Formula & Space group & System & Theory & Result \\
\hline
yttrium sesquitelluride & Fddd, no. 70 & - & r2SCAN+D4 with independent particles and HSE06's gap & spread of the onset of absorption between polarisations 0.31 eV; limiting solar efficiency of a film 500 nm thick 11.7 %; electronic permittivity by independent particles 8.10; absorption coefficient at 589 nm 1.03 per μm \\
NaSbTe2 & R-3m, no. 166 & - & r2SCAN with independent particles and HSE06's gap & spread of the onset of absorption between polarisations 0.03 eV; electronic permittivity by independent particles 15.51; limiting solar efficiency of a film 500 nm thick 23.5 %; absorption coefficient at 589 nm 28.74 per μm \\
Tb4O4S3 & Amm2 & gap: own, wavelength: 589, thickness: 500 & r2SCAN with independent particles and r2SCANh's gap & spread of the onset of absorption between polarisations 0.58 eV; absorption coefficient at 589 nm 0.00 per μm; limiting solar efficiency of a film 500 nm thick 0.5 %; electronic permittivity by independent particles 5.34; Abbe number 15.4 \\
CsSb2S4 & P-1 & - & r2SCAN+rVV10 with independent particles and HSE06's gap & spread of the onset of absorption between polarisations 0.29 eV; electronic permittivity by independent particles 7.26; absorption coefficient at 589 nm 0.00 per μm \\
wolframite-type MgWO4 & P2/c & gap: HSE06, wavelength: 589, thickness: 500 & r2SCAN with independent particles and HSE06's gap & spread of the onset of absorption between polarisations 0.22 eV; absorption coefficient at 589 nm 0.00 per μm; limiting solar efficiency of a film 500 nm thick 0.0 %; electronic permittivity by independent particles 4.38; Abbe number 29.6 \\
AlGeO3 & P-31m, no. 162 & gap: HSE06, wavelength: 171, thickness: 500 & r2SCAN with independent particles and HSE06's gap & spread of the onset of absorption between polarisations 0.81 eV; absorption coefficient at 171 nm 45.33 per μm; limiting solar efficiency of a film 500 nm thick 0.0 %; electronic permittivity by independent particles 3.18; Abbe number 42.5 \\
Li7W5O16 & P1, no. 1 & - & r2SCAN+U with independent particles and r2SCAN+U's gap & spread of the onset of absorption between polarisations 0.24 eV; electronic permittivity by independent particles 5.08; absorption coefficient at 589 nm 3.68 per μm; limiting solar efficiency of a film 30 nm thick 6.0 % \\
quadruple perovskite NdCu3Fe4O12 & - & - & r2SCAN+U with independent particles and r2SCAN+U's gap & spread of the onset of absorption between polarisations 0.00 eV; electronic permittivity by independent particles 10.77; absorption coefficient at 589 nm 24.96 per μm; limiting solar efficiency of a film 30 nm thick 20.9 % \\